Simulation summary

Q: What does HSE06 give for Nb2WAl [P4/mmm]?
A: The DOS within ~0.4 eV of EF is 0.520 states/eV per atom and the maximum phonon frequency at Γ (simulation cell) is 330.7 cm-1.

Task: estimate the EAM (force field) result for NiAu3 [P4/mmm] ((001) in-plane biaxial strain of -3%).
Answer: atomic volume 15.4 Å³/atom

Q: What does r2SCAN give for Y2PtAg [Fm-3m]?
A: The DOS within ~0.2 eV of EF is 0.608 states/eV per atom, the average vF is 5.762 10⁵ m/s, the modulus of rigidity (Hill average) is 33.27 GPa, the Young's modulus (Voigt–Reuss–Hill average) is 89.55 GPa, the elastic constant C11 is 140.9 GPa and the elastic constant C12 is 74.81 GPa.

Task: estimate the PBEsol result for TaIrGe [P-6m2].
Answer: enthalpy of formation -0.54 eV/atom

Task: estimate the rMGGAC result for NaCaP [P4/nmm] (remark: doubtful).
Answer: me* 0.40 m0

Q: What does optB88-vdW give for CoB [P63/mmc]?
A: The DOS within ~0.2 eV of EF is 0.195 states/eV per atom and the average vF is 5.361 10⁵ m/s.

Q: What does PBEsol give for Zn3TeS2 [I212121]?
A: The calculated energy gap is 1.01 eV.

Task: estimate the r2SCAN result for BaNbCuAs2 [I-4m2].
Answer: enthalpy of formation -0.75 eV/atom

Task: estimate the MACE-MPA-0 (machine-learned potential) result for LiSrP [P6_3/mmc].
Answer: enthalpy of formation -0.98 eV/atom

Q: What does PBEsol give for Mg2ZrO4 [C2/m]?
A: The elastic Debye temperature θD is 563.5 K.

Task: estimate the HSE06 result for LaIr2Ga2 [I4/mmm] (remark: without LO-TO splitting).
Answer: maximum zone-center phonon frequency (no LO-TO splitting) 254 cm-1

Q: What does LAK give for FePdPt2 [P4/mmm] (remark: doubtful)?
A: The average vF is 4.375 10⁵ m/s and the near-EF spin polarization is -53.94 %.

Task: estimate the GFN1-xTB (tight binding) result for Pt3Se8 [R-3].
Answer: atomic volume 19.1 Å³/atom

Task: estimate the r²SCAN+D4 result for CuAlCOCl4 [P-1] (remark: doubtful: the cell may not be fully relaxed).
Answer: calculated energy gap 4.07 eV

Q: What does WC give for In2Ge2Ga2Te5Se [Amm2]?
A: The calculated energy gap is 0.00 eV.

Task: estimate the PET-MAD-S 1.6 (machine-learned potential) result for Cs2PbCl2At2 [I4/mmm] (uniaxially strained by -1% along [110]).
Answer: ΔE vs. the undeformed cell 0.355 meV per atom and uniaxial normal stress (compression negative) -0.251 GPa